{"compound": "0.8 um (GeSi)(Si) (dopant conc. 1E+16 cm-3)", "method": "VASP (PBE)", "breakdown voltage [V]": 19.6, "electrons' drift velocity at breakdown [10⁷ cm/s]": 0.916, "field at which holes ionise 10⁴ times per cm [MV/cm]": 0.263}